Simulation summary

| Formula | Space group | System | Theory | Remark | Fermi-contact hyperfine coupling a for silicon-29 [MHz] | Silicon-29 dipolar hyperfine coupling constant (A∥ − A<sub>iso</sub>)/2 [MHz] |
|---|---|---|---|---|---|---|
| 4H-silicon carbide | P6<sub>3</sub>mc, hexagonal | substitutional chlorine impurity at the carbon site paired with a substitutional scandium impurity at the silicon site, 4H polytype, charge +1, spin 1/2, on the quasi-cubic site of C and the quasi-cubic site of Si, about Cs symmetry, nucleus: Si with 4 C at 1.87 to 1.90 Å, 3.15 Å from the atom with the most spin, mean of 2 alike | r²SCAN on HSE06 geometries | the isotropic part lacks core polarization | -29.3 | -1.65 |
| diamond cubic silicon | - | gold on a lattice site paired with a chromium interstitial, charge 0, spin 3/2, about C3v symmetry, nucleus: Si with 3 Si at 2.35 to 2.36 Å, 1 Au at 2.50 Å and 1 Cr at 2.69 Å, 2.69 Å from the atom with the most spin, mean of 3 alike | HSE06 | may be spin-contaminated; sensitive to the k-mesh; the isotropic part lacks core polarization | 47.7 | 7.47 |